Simulation summary

Cu$_2$MgO$_4$ (I4$_1$/a), at 6 GPa; SevenNet-l3i5 (machine-learned potential); cell volume per atom: 10 Å³/atom
Al$_2$Ga$_2$InP$_5$ (R3m), +1.5% biaxial strain in the (11-20) plane; GFN1-xTB (tight binding); cell volume per atom: 23 Å³/atom
O3-sodium chromium oxide (R$\bar{3}$m); SevenNet-l3i5 (machine-learned potential) (remark: not the ground state); cell volume per atom: 11 Å³/atom
GaIn$_2$Sb$_3$ (I$\bar{4}$m2); PBEsol; cell volume per atom: 33 Å³/atom